We ran WC on the (100) surface of TiMo5 (space group P2/m) (11.0 Å film) and found that its DOS within ~0.2 eV of EF is 0.914 states/eV per atom.
When the (11-20) surface of MgCdSe2 (space group R3m) (6.5 Å film) is calculated with HSE06@PBE, the ionisation energy is 6.4 eV.
We ran PBEsol+D3(BJ) on PbMg2I3Br3 (space group #6) (remark: doubtful) and found that its electron effective mass is 0.86 m_e.
When Rb2Cu2Ti2P3N (space group #42) is calculated with MACE-MPA-0 (machine-learned potential) (remark: doubtful: the cell and its end members may not have kept one structure), the ΔH_mix relative to RbCuTiN2 (P-4m2) and RbCuTiP2 (P-4m2) is -14.10 meV/atom.
We ran DFT-r2SCAN on a neutral B interstitial defect in cubic zirconium nitride (N-rich case, periodic cell with 32 atoms) (remark: doubtful) and found that its E_form is 3.6 eV.
When GeSb2SeTe3 (space group R3m) is calculated with rev-vdW-DF2, the volume per atom is 30 Å³/atom.
When In5GaP3Sb3 (space group #6) is calculated with DFT-PBEsol, the mean separation ⟨d⟩ between phosphorus and its 4 closest neighbors is 2.569 Å.
When Al substituting for Ge (site 1 of 2) in SnZrGe2Si2N8 (space group Pm) (1 in 6) is calculated with r²SCAN+D3(BJ) (remark: doubtful: it includes the strain energy of another functional's geometry), the energy of substitution is -1.3 eV.